Computed values

Formula & Space group & System & Functional & on-state current of the ring oscillator's n-channel transistor [μA/μm] & pFET on-current in the ring oscillator [μA/μm] \\
\hline
Sc$_2$CBr$_2$ & R$\bar{3}$m & level: amset-hse06, length: 12, thickness: 3, oxide: 0.7, gates: 2, supply: 0.6, off: -8 & DEVSIM on a coarser mesh, from AMSET on HSE06's bands & 491 & 455 \\